DFT results

formula, symmetry, system, functional, remark, result
W2Se3S, Cm, "nanosheet, 2 layers", vdW-DF, -, theoretical smallest direct gap 1.609 eV
Li8Se3SO16, P1, -, SevenNet-0 (machine-learned potential), -, bulk modulus 35 GPa
In2Al5GaAs8, Imm2, -, PET-OMat-S (machine-learned potential), -, shear modulus (Hill average) 34.54 GPa; Young's modulus (Hill average) 87.12 GPa; highest zone-centre vibration of the computed cell 347.8 cm⁻¹; energy of mixing from InGa3As4 and InAl3As4 in the Amm2 structure -0.098 meV/atom; Poisson's ratio (Hill average) 0.261; Vickers hardness (empirical estimate) 5.216 GPa
CaCl2, R-3m, "nanosheet, 5 layers", rev-vdW-DF2, -, ionization energy 8.00 eV
TiWAlSn3, Cc, -, PBEsol, doubtful: the cell and its end members may not have kept one structure, energy of mixing from TiWSn4 and TiWAl4 in the Fdd2 structure 16.87 meV/atom
FeNbSe4, Cm, -, MACE-MPA-0 (machine-learned potential), doubtful: it includes the strain energy of another functional's geometry, formation energy -0.50 eV per atom
Sb4SeS5, P1, "neutral S monovacancy (site 2 of 5), 30-atom cell", PBE+D3(BJ), -, mean outward shift of the defect site's first shell of neighbours -0.114 Å; largest shift of a host atom 0.285 Å
NiCdZnSn, P3m1, "(11-20) face, 6.3 Å film", PBEsol, -, mean distance to the nearest neighbour 2.490 Å; distance between the film's outermost nuclei 4.527 Å; shortest distance between two atoms 2.409 Å